formula & space group & case & theory & remark & computed direct band gap [eV] \\
\hline
tetragonal NbLuO$_4$ & P$\bar{4}$m2, #115 & P = 10 GPa & GW (G₀W₀@PBE) & doubtful: the step to a band edge, which was taken from another method's bands, may not hold here & 1.322 \\